compound  case  functional  zero-point correction to the activation barrier (from the adsorbed state) [eV]  zero-point correction to the transition-state energy (relative to the separated reactants) [eV]  zero-point correction to the adsorption energy before reaction [eV]  zero-point correction to the reaction energy (from the separated reactants to the separated products) [eV]
(101) face of α-cristobalite (SiO2) bearing 4.9 single silanols (≡Si–OH) per square nanometre  reaction Si-O-H* + GaMe3 → Si-O-GaMe2* + CH4 (next cycle's ligand exchange; following O-H* + SiCl4 → O-SiCl3* + HCl and then O-SiCl3* + H2O → O-SiCl2(OH)* + HCl and then O-SiCl2(OH)* + H2O → O-SiCl(OH)2* + HCl and then O-SiCl(OH)2* + H2O → O-Si(OH)3* + HCl; the grafted Si is bonded to one O of the surface), 1.63 nm² surface cell  r2SCAN+rVV10  -0.12  -0.05  0.06  0.04